DFT results

1. CsLiAl4Sb2Te4 in I-4m2, #119, temperature: 300, doping: 20: r2SCAN's bands with HSE06's correction to the gap (with spin-orbit coupling) computed CBM − VBM energy difference with spin-orbit interaction (negative for overlap) 1.63 eV